crystal; space group; system; method; remark; result
Fe2Co8Ni5Pd; Cm; -; BEEF-vdW; -; net magnetic moment 1.4 μB/atom
S5Se5Sn4Ti; -; neutral Se monovacancy (site 1 of 5) in a sheet, 30-atom host supercell; r²SCAN; -; electron affinity 5.3 eV
BCPdY; P4/nmm, no. 129; (100) face, 5.6 Å thin film; BEEF-vdW; doubtful: it includes the strain energy of another functional's geometry; surface energy 1.8 J/m2
AgAl3Cu; I4mm, no. 107; (110) face, 5.9 Å thin film; HSE06; -; work function 4.4 eV
Ga3PdRh2Sc3; P31m, no. 157; neutral Sc antisite on the Ga site, vs. pure elements, 27 atoms/cell; r²SCAN; -; formation energy 0.3 eV
Cd2HgSSe2; P3m1; (11-20) surface, 8.5 Å film; vdW-DF-cx; -; ionization energy 5.7 eV
MoNiTi2; P4/mmm, no. 123; (110) face, 6.6 Å thin film; SevenNet-l3i5 (machine-learned potential); -; surface energy 1.8 J/m2
Pt6Zn5Zr; Cmmm, no. 65; -; HSE06; doubtful: it includes the strain energy of another functional's geometry; formation energy -0.8 eV/atom
Mg9LaGa3; P-1; Pb substituting for Mg (12-fold site), 1 in 18; PBEsol; -; density of states within about 0.4 eV of the Fermi level 0.423 states/eV per atom
FH4Na5; C2/m, no. 12; (110) face, 9.5 Å thin film; HISS; -; electron affinity 1.0 eV
BiMg2N; R-3m, no. 166; -; PBEsol; -; calculated band gap 0.0 eV
CoFe2MnNi2; P4/mmm, no. 123; -; PBEsol; -; "transverse speed of sound in a polycrystal 3.453 km/s; elastic Debye temperature 521.2 K"